Calculated properties

[HISS] NiZnAl4 [Fddd], Si substituting for Al (SiAl), 1-in-16 replacement: density of states within about 0.4 eV of the Fermi level = 0.225 states/eV per atom